Computed values

crystal	symmetry	theory	mean density of states in a window of roughly ±0.2 eV centred on EF [states/eV per atom]
Mg2ScPd3	P4/mmm, tetragonal	r2SCAN+SOC	0.433